ordered BaSn0.5Ge0.5 in P2_1/m by DFT (r2SCAN) => density of states within about 0.4 eV of the Fermi level 0.454 states/eV per atom
ordered BTe0.75Se0.25S in P1 by r2SCAN+D3(BJ) => volume 25.3 Å³ per atom
Cs5H4Br in C2/m, V_{H} (q = 0) defect (site 2 of 2), 30-atom supercell by DFT (r2SCAN) => net spin moment of the cell 1 μB, largest spin moment on one atom 0.026 μB
minium (trilead tetraoxide), P_{O} defect (site 1 of 2), 1/16 substitution by r2SCAN+rVV10 => net spin moment of the cell 1 μB, largest spin moment on one atom 0.434 μB
(11-20) Sr2NiCu3Si2 surface in P3m1, film 6.1 angstroms in thickness by DFT (r2SCAN) => density of states within about 0.2 eV of the Fermi level 0.636 states/eV per atom
AgCuAl3 in P-3m1 by BLYP => density of states within about 0.2 eV of the Fermi level 0.284 states/eV per atom
LiNi2P2 in I4/mmm, V_{P} (q = 0) defect, 25-atom supercell by DFT (PBEsol) => density of states within about 0.4 eV of the Fermi level 0.528 states/eV per atom
Ca4Ag3AuPb8 in I-42m by BEEF-vdW (remark: doubtful: it includes the strain energy of another functional's geometry) => formation energy -0.27 eV per atom